Computed values

| crystal | symmetry | case | theory | remark | result | experiment |
|---|---|---|---|---|---|---|
| NbCo2Sn | Fm-3m | - | PBEsol+SOC | - | net magnetization 0.44 μB/atom | saturation moment per atom = 0.172 μB |
| chalcopyrite BeSiN2 | I-42d | +1% biaxial strain in the (110) plane | DFT (PBEsol) | without LO-TO splitting | highest Γ-point phonon frequency 870 1/cm | - |
| InPS2Se2 | C2 | - | DFT (r2SCAN) | - | effective mass of electrons 0.87 mₑ | - |
| Ca2AsPS6 | R3 | biaxially strained by +1% in the (0001) plane | rVV10 | - | elastic strain energy 1.279 meV atom⁻¹; average in-plane stress (tensile positive) 0.835 GPa | - |
| GaIn2P2Sb | I-4m2 | at 0.5 GPa | PET-OMat-S (machine-learned potential) | - | V/N 27.2 Å3/atom | - |
| Cr2Ti3 | R-3m | - | DFT (PBEsol) | - | V/N 14.1 Å3/atom | - |
| Ti2Nb | Fd-3m | in the unit cell of NbV2 | PBEsol+SOC | - | density of states N(E) averaged over approximately E_F ± 0.2 eV 1.722 states/eV per atom | - |
| Ru2Ti | Cmmm | - | PET-OMat-S (machine-learned potential) | - | G_Hill 51.23 GPa; Young's modulus (Voigt–Reuss–Hill average) 142.3 GPa; ν_VRH 0.389; speed of sound (longitudinal, polycrystalline) 5.431 km/s; isotropic aggregate V_S 2.318 km/s; elastic-constant Debye temperature T_D 319.8 K | - |